BaFeP (P4/nmm) by PBEsol+DMFT => largest screened d-shell local moment in the paramagnetic phase 0.260 Bohr magnetons, max. d-shell μ_inst 1.708 Bohr magnetons, quasiparticle mass enhancement 1/Z 1.235
Nb2GaB (P63/mmc, hexagonal) by PBEsol+DMFT => largest screened d-shell local moment in the paramagnetic phase 0.047 Bohr magnetons, max. d-shell μ_inst 1.700 Bohr magnetons, quasiparticle mass enhancement 1/Z 1.079
BaCo2N2 (I4/mcm, tetragonal) by PBEsol+DMFT => largest screened d-shell local moment in the paramagnetic phase 0.108 Bohr magnetons, max. d-shell μ_inst 1.512 Bohr magnetons
TaNbC2 (I41/amd, tetragonal), (1 0 1) slab, film thickness 4.0 Å by PBEsol+DMFT => largest screened d-shell local moment in the paramagnetic phase 0.082 Bohr magnetons, max. d-shell μ_inst 1.659 Bohr magnetons, quasiparticle mass enhancement 1/Z 1.054
Mn4GaAl (Cmmm, orthorhombic), (1 0 0) slab, film thickness 3.9 Å by PBEsol+DMFT (remark: doubtful: the result may owe much to the strain of another method's geometry) => largest screened d-shell local moment in the paramagnetic phase 3.323 Bohr magnetons, max. d-shell μ_inst 3.529 Bohr magnetons
Fe2Ir2O7 (Fd-3m) by PBEsol+DMFT (remark: not the ground state) => largest screened d-shell local moment in the paramagnetic phase 4.756 Bohr magnetons, max. d-shell μ_inst 4.783 Bohr magnetons
FeIr3 (Pm-3m, cubic), lead atom occupying an iron lattice site, sublattice concentration 1/8 by PBEsol+DMFT => largest screened d-shell local moment in the paramagnetic phase 1.231 Bohr magnetons, max. d-shell μ_inst 2.161 Bohr magnetons
Y5Ni2Te (Fmmm, orthorhombic) by PBEsol+DMFT => largest screened d-shell local moment in the paramagnetic phase 0.031 Bohr magnetons, max. d-shell μ_inst 1.030 Bohr magnetons
L12 Fe3Pt (Pm-3m, cubic) by PBEsol+DMFT => largest screened d-shell local moment in the paramagnetic phase 1.937 Bohr magnetons, max. d-shell μ_inst 2.472 Bohr magnetons
Fe5Co2Ni (I4/mmm, tetragonal), neutral iron vacancy (next to 8 Fe), periodic cell with 32 atoms by PBEsol+DMFT => largest screened d-shell local moment in the paramagnetic phase 2.471 Bohr magnetons, max. d-shell μ_inst 2.724 Bohr magnetons
Ru4CoAu4 (I4/mmm, tetragonal) by PBEsol+DMFT => largest screened d-shell local moment in the paramagnetic phase 1.634 Bohr magnetons, max. d-shell μ_inst 1.886 Bohr magnetons, quasiparticle mass enhancement 1/Z 2.268
CuFeSb (R-3m, rhombohedral), lithium atom occupying a copper lattice site (6-fold site), sublattice concentration 1/8 by PBEsol+DMFT => largest screened d-shell local moment in the paramagnetic phase 1.181 Bohr magnetons, max. d-shell μ_inst 2.048 Bohr magnetons
HfMoSn2Se8 (C2/m, monoclinic) by PBEsol+DMFT => largest screened d-shell local moment in the paramagnetic phase 1.288 Bohr magnetons, max. d-shell μ_inst 2.144 Bohr magnetons, quasiparticle mass enhancement 1/Z 1.921
Mn6CN2 (P-31m, trigonal), neutral manganese vacancy, periodic cell with 27 atoms by PBEsol+DMFT => largest screened d-shell local moment in the paramagnetic phase 2.902 Bohr magnetons, max. d-shell μ_inst 3.263 Bohr magnetons
Y3MnAlPS6 (P1, triclinic), dopant pair: middle by PBEsol+DMFT (remark: not the ground state) => largest screened d-shell local moment in the paramagnetic phase 4.095 Bohr magnetons, max. d-shell μ_inst 4.204 Bohr magnetons
K2Ni4Te3Se (Amm2, orthorhombic) by PBEsol+DMFT => largest screened d-shell local moment in the paramagnetic phase 0.187 Bohr magnetons, max. d-shell μ_inst 1.011 Bohr magnetons, quasiparticle mass enhancement 1/Z 1.646
CoGa2 (Fm-3m, cubic) by PBEsol+DMFT => largest screened d-shell local moment in the paramagnetic phase 0.167 Bohr magnetons, max. d-shell μ_inst 1.358 Bohr magnetons, quasiparticle mass enhancement 1/Z 1.324
MnNi6Zn (P-6m2, hexagonal) by PBEsol+DMFT => largest screened d-shell local moment in the paramagnetic phase 3.453 Bohr magnetons, max. d-shell μ_inst 3.630 Bohr magnetons
Hf2PdCu (P4/mmm, tetragonal), (1 1 0) slab, film thickness 4.6 Å by PBEsol+DMFT => largest screened d-shell local moment in the paramagnetic phase 0.032 Bohr magnetons, max. d-shell μ_inst 0.835 Bohr magnetons, quasiparticle mass enhancement 1/Z 1.004
double perovskite La2NiTiO6, (0 1 0) slab, film thickness 11.1 Å by PBEsol+DMFT => largest screened d-shell local moment in the paramagnetic phase 1.856 Bohr magnetons, max. d-shell μ_inst 1.902 Bohr magnetons
Mn2Ni3Ge (R-3m, rhombohedral), neutral nickel-on-germanium antisite defect, periodic cell with 24 atoms by PBEsol+DMFT => largest screened d-shell local moment in the paramagnetic phase 3.774 Bohr magnetons, max. d-shell μ_inst 3.887 Bohr magnetons
Sc3AgRh2Ge3 (Amm2, orthorhombic) by PBEsol+DMFT => largest screened d-shell local moment in the paramagnetic phase 0.054 Bohr magnetons, max. d-shell μ_inst 1.191 Bohr magnetons, quasiparticle mass enhancement 1/Z 1.043
cubic BaFeO3 (Pm-3m) by PBEsol+DMFT => largest screened d-shell local moment in the paramagnetic phase 3.812 Bohr magnetons, max. d-shell μ_inst 3.967 Bohr magnetons
YTiGe (I4/mmm, tetragonal), (1 0 0) slab, film thickness 4.0 Å by PBEsol+DMFT => largest screened d-shell local moment in the paramagnetic phase 0.653 Bohr magnetons, max. d-shell μ_inst 1.755 Bohr magnetons, quasiparticle mass enhancement 1/Z 1.409